Computed values

Sr3Pd3Bi4 (I-43d); r²SCAN+rVV10; ΔEf: -0.69 eV/atom
PmBi2PuO8 (C2/m); r2SCAN; ΔEf: -2.19 eV/atom
La2Pd4AuSi3 (P-4m2); r2SCAN; ΔEf: -0.84 eV/atom
CsRbNpF6 (P-31c); r²SCAN+U; ΔEf: -3.56 eV/atom
Ca2YRh9 (R-3m); r2SCAN; ΔEf: -0.39 eV/atom
Rh2CuAl (Fm-3m); r2SCAN; ΔEf: -0.57 eV/atom
PbUF6 (Fm-3m); r²SCAN+U; ΔEf: -3.39 eV/atom
C23H16 (P2_1); r²SCAN+rVV10; ΔEf: 0.02 eV/atom
PtTeSe (P2_1/m); r²SCAN+rVV10; ΔEf: -0.42 eV/atom
MgZn2Ga (Cmcm); r2SCAN; ΔEf: -0.09 eV/atom
Y2PdGe6 (Amm2); r2SCAN; ΔEf: -0.53 eV/atom
SeF (P1); r²SCAN+rVV10; ΔEf: -1.10 eV/atom
K2NaTaTe4 (I-42m); r²SCAN+rVV10; ΔEf: -0.88 eV/atom
Mn2CoGe (P4/mmm); r2SCAN; ΔEf: -0.19 eV/atom
LaPtSb (P6_3mc); r²SCAN+rVV10; ΔEf: -1.32 eV/atom
LaMgGe2 (I4_1/amd); r2SCAN; ΔEf: -0.69 eV/atom